Au2CuNi3Sn6 (P-3m1) by DFT-LDA => calculated band gap 0.00 eV
MoSTe3W (Pm) by DSH => calculated band gap 1.20 eV
CdMgSSe (Pmn2_1), (100) face, 8.3 Å thick by BLYP => calculated band gap 2.24 eV
MgO3V (Cmcm), (010) face, 5.1 Å thick by HSE06 hybrid DFT => calculated band gap 3.52 eV
NaCl-type PSc by r2SCAN-L => calculated band gap 0.00 eV; vs measured: band gap 1.1 eV
Ca8InMg2 (Imm2), (010) face, 8.8 Å thick by HSE06 hybrid DFT => calculated band gap 0.00 eV
Te8Ti3Zr (R-3m), two-dimensional (2D) nanosheet, 2-layer slab by HSE06+D3(BJ) => calculated band gap 0.00 eV
LaAgInGa (F-43m), (110) surface, 7.5 Å film by WC => calculated band gap 0.00 eV
AlLa2Ru2 (C2/c) by HSE06 hybrid DFT => calculated band gap 0.00 eV
Zr4CoPt (P4/mcc), (110) surface, 9.1 Å film by HSE06 hybrid DFT => calculated band gap 0.00 eV
AuBiNiSn (P3m1) by HSE06 hybrid DFT => calculated band gap 0.00 eV
Ag2Al (P-62m) by HSE12s => calculated band gap 0.00 eV
CrNTa (P31m), (10-10) face, 17.5 Å thick by DFT-LDA => calculated band gap 0.00 eV
AuIn (Cmcm), (001) face, 10.7 Å thick by GGA-PBEsol => calculated band gap 0.00 eV; vs measured: bulk AuIn (phase not stated): band gap 0 eV (a metal, no gap)
MgRh4Zr3 (R-3m), (11-20) face, 11.4 Å thick by HSE06 hybrid DFT => calculated band gap 0.00 eV
LaYGeSe (R3m) by HSE06 hybrid DFT => calculated band gap 0.00 eV